First-principles data

According to PBEsol, substitutional zinc on the molybdenum site in AlB2-type MoB2 (1 in every 8 substituted) has a substitution energy of 1.9 eV.
According to PET-OMAD-S (machine-learned potential), SrPt2As2 (space group P2_1/c) has an energy of formation of -0.8 eV/atom.
According to PBEsol+DMFT, Ni2Si (space group P-62m) has a largest lasting moment of a d shell in the paramagnet of 0.041 μB, a largest instantaneous moment of a d shell of 0.976 μB and a mass enhancement of the quasiparticles of 1.233.
According to HSE06, a neutral rhodium-on-uranium antisite defect (next to 12 Si) in U2RhSi3 (space group P6/mmm) (pure-element reservoirs, 36-atom supercell) (remark: doubtful: it includes the strain energy of another functional's geometry) has a defect formation energy of 7.8 eV.